Crystal, Symmetry, Case, Theory, Remark, Result
SnGeSTe, R3m, -, DFT-r2SCAN, -, E_f -0.20 eV atom⁻¹
BaTaS3, P6_3/mmc, "(10-10) face, 6.0 Å thick layer", DFT-PBEsol, doubtful: it includes the strain energy of another functional's geometry, surface formation energy 0.36 J m⁻²